First-principles data

With r²SCAN with the coupling to phonons, we obtain for Nd3Lu in Pm-3m a linear specific heat coefficient at the r2SCAN level of 21.34 mJ/(mol K²).

With r²SCAN+rVV10, we obtain for a (1 2 1)-oriented K3In4Bi4 surface in Immm, no. 71 (remark: perhaps lowered by a distortion) a surface energy γ of 0.36 J/m2.

Calculations on a (11-22)-oriented CaZn2F6 surface in P-31m, no. 162 with r²SCAN+rVV10 yield a surface energy γ of 0.76 J/m2.

With the RPA on formation and cohesion (on r²SCAN's orbitals), we obtain for HfTiGe4 in Amm2, no. 38 (remark: from hcp Ti) a RPA-calculated E_form of -0.41 eV/atom.